Calculated properties

Crystal & Space group & Case & Theory & Result & experiment \\
\hline
YInSn2 & Cmmm, #65 & (151) surface & r2SCAN & workfunction 4.08 eV & - \\
Ag2InGaTe4 & I-4, #82 & - & Boltzmann equation in r2SCAN & proportion of κL due to wave-like phonon tunnelling at 300 K (Boltzmann equation, r2SCAN) 4.53 %; κL anisotropy (max/min) at 300 K from the r²SCAN phonon BTE 1.02; smallest principal value of the lattice thermal conductivity tensor at 300 K from the Boltzmann transport equation with r²SCAN 1.67 W m-1 K-1; average phonon linewidth-to-frequency ratio at 300 K from the Boltzmann transport equation with r2SCAN 4.00 %; direction-averaged lattice contribution to the thermal conductivity at 300 K from Boltzmann transport theory at the r2SCAN level 1.69 W m-1 K-1; r²SCAN κl,avg at T = 300 K and grain size d = 50 nm 0.7 W m-1 K-1 & - \\
wolframite-type MnWO4 & - & - & r2SCAN+U & largest atomic magnetic moment 4.18 μB; saturation magnetization 0.00 T; ferromagnetic stabilization energy relative to the lowest competing magnetic order -6 meV per magnetic atom & ordered moment 4.42 μB (for Mn) \\
Ba2InNbO6 & Fm-3m & - & a fit to the RPA's screening (on r2SCAN's bands) & reciprocal screening length 1.43 Å⁻¹ & - \\